MgSnSb2 (I-42d) by r2SCAN+rVV10 → EFG tensor eigenvalue Vzz for Sb -33.4 ×10²¹ V/m², electric field gradient asymmetry η at the antimony nucleus 0.66, Sb NQCC (absolute value) 438 MHz, highest nuclear quadrupole resonance frequency of antimony 123 MHz
Y4GeAs2S (P2/m, #10) by r²SCAN → plasma frequency ωp 2.01 eV, root-mean-square Fermi velocity 5.71 ×10⁵ m/s, bulk resistivity × electron mean free path 73.3 ×10⁻¹⁶ Ω m², lowest plasma frequency ωp 1.79 eV, largest principal plasma frequency 2.14 eV, ρλ along the most favorable axis 63.9 ×10⁻¹⁶ Ω m²